First-principles data

- ScGaAlN3 (space group Cmc21), neutral Sc interstitial, 24-atom cell: r²SCAN net μ_spin per cell 1 μ_B, maximum local spin moment 0.060 μ_B
- NbOCl2Br (space group C2, #5), neutral missing Nb atom (v_Nb), 30-atom cell: rVV10 net μ_spin per cell 1 μ_B, maximum local spin moment 0.476 μ_B
- CsTlIn2I4 (space group P2/m, #10), neutral missing In atom (v_In) (site 1 of 2), 32-atom cell: PBEsol (remark: doubtful) net μ_spin per cell 0.942 μ_B
- Sr3CaIrO6 (space group R-3c), S substituting for O, 1 in 24: vdW-DF-cx net μ_spin per cell 3.972 μ_B, maximum local spin moment 0.574 μ_B
- tetragonal SrTiO3 (space group I4/mcm), Li substituting for Ti, 1 in 8: LDA+U (remark: doubtful: the moment doesn't fit the electron count, so bands are partly filled on this k-mesh) net μ_spin per cell 1.2 μ_B, maximum local spin moment 0.178 μ_B
- Mg4CuO5 (space group I4/mmm, #139), substitutional Sb on the Cu site (Sb_Cu), 1 in 5: HSE06 net μ_spin per cell 1 μ_B, maximum local spin moment 0.194 μ_B
- cubic CaSiO3 perovskite, substitutional Ir on the Ca site (Ir_Ca), 1 in 7: TASK net μ_spin per cell 2.998 μ_B, maximum local spin moment 2.573 μ_B
- modified spinel Zn2SiO4, substitutional Mn on the Si site (Mn_Si), 1 in 4: r²SCAN-L net μ_spin per cell 3 μ_B, maximum local spin moment 2.582 μ_B
- SrAl4O7 (space group C2/c, #15), substitutional Se on the Al site (Se_Al) (site 1 of 2), 1 in 8: r²SCAN+D3(BJ)-ATM net μ_spin per cell 1 μ_B
- chalcopyrite CuInS2 (space group I-42d, #122), substitutional Ti on the Cu site (Ti_Cu), 25% Ti: PBEsol (remark: doubtful: the moment doesn't fit the electron count, so bands are partly filled on this k-mesh) net μ_spin per cell 1.356 μ_B, maximum local spin moment 0.744 μ_B
- B1 GaN, substitutional vanadium on the Ga site, 1 in 16: LDA net μ_spin per cell 1.927 μ_B, maximum local spin moment 1.617 μ_B
- wurtzite CdSe (space group P63mc, #186), substitutional Cr on the Cd site (Cr_Cd), 1 in 18: PBEsol (remark: doubtful: the moment doesn't fit the electron count, so bands are partly filled on this k-mesh) net μ_spin per cell 3.75 μ_B, maximum local spin moment 3.314 μ_B
- B4PAsSb2 (space group I-42m, #121), neutral missing B atom (v_B), 32-atom cell: r²SCAN (remark: doubtful: the moment doesn't fit the electron count, so bands are partly filled on this k-mesh) net μ_spin per cell 0.776 μ_B, maximum local spin moment 0.088 μ_B
- BaIn2O4 (space group Fd-3m, #227), neutral missing Ba atom (v_Ba), 28-atom cell: r²SCAN net μ_spin per cell 2 μ_B, maximum local spin moment 0.432 μ_B
- bridgmanite (MgSiO3), substitutional Fe on the Mg site (Fe_Mg), 1 in 8: PBEsol+SOC net μ_spin per cell 3.998 μ_B, maximum local spin moment 3.514 μ_B, maximum on-site orbital magnetic moment (absolute value) 0.104 μ_B
- NbVMnSe4 (space group P1), Te substituting for Se (next to 1 Mn, 1 Nb and 2 V), 1 in 16: r²SCAN net μ_spin per cell 0.001 μ_B, maximum local spin moment 4.374 μ_B
- AgRhGeS4 (space group Imma, #74), neutral missing Rh atom (v_Rh), 28-atom cell: AM05 (remark: doubtful) net μ_spin per cell 0.090 μ_B, maximum local spin moment 0.009 μ_B
- PdF4, Co substituting for Pd in a sheet, 1 in 4: PBEsol (remark: doubtful: the moment doesn't fit the electron count, so bands are partly filled on this k-mesh) net μ_spin per cell 2.015 μ_B, maximum local spin moment 1.940 μ_B
- TlBC4N4 (space group C2/c, #15), substitutional P on the C site (P_C), 1 in 16: r²SCAN net μ_spin per cell 1 μ_B, maximum local spin moment 0.377 μ_B
- InGaAl2P4 (space group P2221, #17), substitutional Zn on the Ga site (Zn_Ga), 1 in 4: r²SCAN (remark: doubtful) net μ_spin per cell 0.225 μ_B, maximum local spin moment 0.041 μ_B
- Ca3MgO4 (space group Pmmm, #47), substitutional N on the O site (N_O) (site 2 of 3), 1 in 16: r²SCAN net μ_spin per cell 1 μ_B
- zincblende BeTe, substitutional Ir on the Be site (Ir_Be), 1 in 27: AM05 (remark: doubtful: the moment doesn't fit the electron count, so bands are partly filled on this k-mesh) net μ_spin per cell 1.248 μ_B, maximum local spin moment 0.567 μ_B
- ZrSnS3Se (space group P3m1, #156), substitutional La on the Zr site (La_Zr) (site 2 of 2), 1 in 6: rev-vdW-DF2 (remark: doubtful) net μ_spin per cell 0.281 μ_B, maximum local spin moment 0.044 μ_B
- NbCo4Ag (space group F-43m, #216), neutral Nb-on-Co antisite (Nb_Co), 24-atom cell: HSE06 net μ_spin per cell 20.04 μ_B, maximum local spin moment 1.983 μ_B